DFT results

Task: estimate the r2SCAN+rVV10 result for AgZn2AlSe4 (space group I-42m, no. 121).
Answer: phonon thermal conductivity κ_ph in the direction where it is highest, from the Boltzmann equation with r2SCAN at 300 K 3.14 W/mK

Task: estimate the r2SCAN+rVV10 result for Ba3ThS7 (space group Imm2, no. 44).
Answer: phonon thermal conductivity κ_ph in the direction where it is highest, from the Boltzmann equation with r2SCAN at 300 K 3.29 W/mK

Q: What does r2SCAN give for Nd2Ta2O7Cl2 (space group C2/m)?
A: The phonon thermal conductivity κ_ph in the direction where it is highest, from the Boltzmann equation with r2SCAN at 300 K is 10.80 W/mK.

Q: What does r2SCAN+rVV10 give for Mg2Ga2Te5 (space group P-3m1)?
A: The phonon thermal conductivity κ_ph in the direction where it is highest, from the Boltzmann equation with r2SCAN at 300 K is 3.85 W/mK.

Q: What does r2SCAN give for Y4Zr3O12 (space group P-1, no. 2)?
A: The phonon thermal conductivity κ_ph in the direction where it is highest, from the Boltzmann equation with r2SCAN at 300 K is 7.34 W/mK.

Q: What does r2SCAN give for Cu2Al2Te3Se (space group C2)?
A: The phonon thermal conductivity κ_ph in the direction where it is highest, from the Boltzmann equation with r2SCAN at 300 K is 8.12 W/mK.

Q: What does r2SCAN+rVV10 give for Sr2CdP2 (space group Cmc2_1, no. 36)?
A: The phonon thermal conductivity κ_ph in the direction where it is highest, from the Boltzmann equation with r2SCAN at 300 K is 3.80 W/mK and the increase in lattice thermal conductivity on isotopic purification at 300 K (dispersion-corrected r2SCAN) is 0.8 %.

Task: estimate the r2SCAN result for monoclinic wolframite ScNbO4.
Answer: phonon thermal conductivity κ_ph in the direction where it is highest, from the Boltzmann equation with r2SCAN at 300 K 10.44 W/mK

Q: What does r2SCAN+rVV10 give for In4Se3S (space group P6_3mc, no. 186)?
A: The phonon thermal conductivity κ_ph in the direction where it is highest, from the Boltzmann equation with r2SCAN at 300 K is 11.09 W/mK.

Q: What does r2SCAN give for TlBiTe2 (space group R-3m)?
A: The phonon thermal conductivity κ_ph in the direction where it is highest, from the Boltzmann equation with r2SCAN at 300 K is 0.92 W/mK.

Task: estimate the r2SCAN+rVV10 result for Ga2SbS4 (space group P4/nnc, no. 126).
Answer: phonon thermal conductivity κ_ph in the direction where it is highest, from the Boltzmann equation with r2SCAN at 300 K 4.88 W/mK

Task: estimate the r2SCAN result for Sr2ZnAsN (space group P21/m) (temperature: 300).
Answer: phonon thermal conductivity κ_ph in the direction where it is highest, from the Boltzmann equation with r2SCAN at 300 K 5.21 W/mK, average LTC at 300 K excluding isotope scattering, from r2SCAN Boltzmann transport calculations 3.80 W/mK, relative weight of four-phonon processes in the scattering of heat-conducting phonons at 300 K (r2SCAN Boltzmann transport) 7.8 %, phonon mean free path at which the normalized cumulative κ_L reaches 0.5 (BTE with r2SCAN, T = 300 K) 25.1 nm, a-axis lattice thermal conductivity at 300 K (r2SCAN, phonon BTE) 3.27 W/mK and r2SCAN lattice thermal conductivity κ_L in the b direction at 300 K from the phonon Boltzmann equation 5.21 W/mK